{"compound": "Hf3B4N", "space_group": "P63/mmc, #194", "method": "r²SCAN", "net magnetization [μ_B/atom]": 0.0}
{"compound": "Rb2BiNbO6", "space_group": "P4mm, #99", "method": "r²SCAN", "crystallographic density Dx [g cm⁻³]": 6.61, "decomposition energy (negative if stable) [meV atom⁻¹]": 54, "cohesive energy [eV atom⁻¹]": 4.67}
{"compound": "Sc5Ta3N10", "space_group": "C2/m", "method": "r²SCAN", "shear elastic modulus [GPa]": 142, "Young's modulus [GPa]": 343}
{"compound": "Y4In2Se7", "space_group": "P21/m, #11", "method": "r²SCAN", "volume per atom [Å3/atom]": 29}